Compound  Space group  System  Theory  Remark  Result  lab value
tetragonal CaNi8  I4/mmm  neutral interstitial oxygen atom (O_i), 27-atom cell  HSE03  -  total spin magnetic moment of the cell 17.64 μB; largest atomic spin magnetic moment 0.992 μB  -
Ru4Rh3  P63/m  (0001) surface, 6.4 Å film  HSE06  -  WF 5.12 eV  -
CoPt2  I41/amd  (110) surface, 8.0 Å film  PBEsol  -  γ_surf 2.44 J m⁻²  -
rhombohedral BaRhZn2  R3m  (11-20) surface, 4.4 Å film  SG4  -  density of states N(E) averaged over approximately EF ± 0.2 eV 0.395 states/eV per atom  -
orthorhombic Cl2CuLi4N  Immm  (100) surface, 9.0 Å film  MS0  doubtful: it includes the strain energy of another functional's geometry  γ_surf 0.90 J m⁻²  -
orthorhombic Ca2IrSr  Cmcm  (001) surface, 13.8 Å film  r2SCAN  -  density of states N(E) averaged over approximately EF ± 0.2 eV 0.459 states/eV per atom  -
trigonal Al3Cu3Ir2  P3m1  neutral aluminum vacancy (V_Al) (6-fold site), 32-atom cell  HSE06  -  density of states N(E) averaged over approximately EF ± 0.4 eV 0.270 states/eV per atom  -
ScCoTiSi2  C2/m  (010) surface, 7.7 Å film  MACE-MPA-0 (machine-learned potential)  -  γ_surf 2.06 J m⁻²  -
Sc5As4S  Immm  -  r2SCAN  -  volume per atom 20.0 Å³/atom  -
tetragonal CoCrRh2  I4/mmm  neutral interstitial carbon atom (C_i), 32-atom cell, from the pure elements  PBEsol  doubtful  formation energy E_f 0.02 eV  -
2H-YCuO2  P63/mmc  -  DD-PBE0  -  calculated largest eigenvalue gap in the neighborhood of the Fermi level 4.393 eV; calculated E_gap (HOMO-LUMO) 4.393 eV  YCuO2 (phase not stated): optical gap = 3.5 eV
tetragonal In6S12Se2Te  I4/m  -  PET-OMat-S (machine-learned potential)  -  elastic tensor component C11 39.10 GPa; elastic tensor component C12 -10.25 GPa; elastic tensor component C13 4.60 GPa; elastic tensor component C33 73.93 GPa; elastic tensor component C44 -19.28 GPa; maximum zone-centre vibrational frequency of the computational cell 337.8 cm⁻¹  -